Calculated properties

formula; symmetry; functional; calculated E_gap [eV]; observed
thorium dioxide; Pnma, No. 62; PBE0; 5.83; ThO2 (Fm-3m): band gap 5.5 eV (approximate)